Within v2-sregTM, a (110) slab of CuAsO₄ (space group I4₁md, #109) (9.0 Å thick film) is found to have an ionisation energy of 7.64 eV.

A (100) slab of Sr₂CoOsO₆ (space group I4/m, #87) (5.5 Å thick film) was studied in r2SCAN+rVV10, where its ionisation energy equals 4.01 eV.

Within HSE06, a (100) surface slab of RbCaSb (thickness t ≈ 11 Å) is found to have an ionisation energy of 3.59 eV.

Within r2SCAN+D4, a (010) slab of Ga₃P₂As (space group Cc, #9) (17.5 Å thick film) is found to have an ionisation energy of 5.38 eV.

A (11-20) slab of AuCuGa₂O₄ (space group P-6m2, #187) (4.5 Å thick film) was studied in HISS+SOC, where its ionisation energy equals 5.36 eV.

Within WC, the (110) surface of BeZnTe2 (space group I-42d) (6.2 Å film) is found to have an ionisation energy of 5.44 eV.

A (010) slab of HgZn₂S₃ (space group Fdd2, #43) (11.7 Å thick film) was studied in r²SCAN, where its ionisation energy equals 6.13 eV.

Within HISS, a (010) slab of SrHN (space group Cmcm, #63) (12.6 Å thick film) is found to have an ionisation energy of 3.19 eV.

Within TASK, a 2D sheet of GaAlSe₃ (space group Cmc2₁, #36) (1-layer) is found to have an ionisation energy of 6.55 eV.

A (100) slab of UNCl (uranium nitride chloride) (space group P4/nmm, #129) (3.8 Å thick film) was studied in MS1, where its ionisation energy equals 3.84 eV.

Within r2SCAN+D3(BJ), a (100) slab of Na₅InS₄ (space group P2₁/m, #11) (13.4 Å thick film) is found to have an ionisation energy of 4.34 eV.

Within r2SCAN+rVV10, a (11-20) slab of CsMnVCl₆ (space group P312, #149) (12.6 Å thick film) is found to have an ionisation energy of 6.17 eV.